SOGGA run on Ga2Ti3N [#213] (remark: doubtful: it includes the strain energy of another functional's geometry) finished: formation energy = -1.05 eV/atom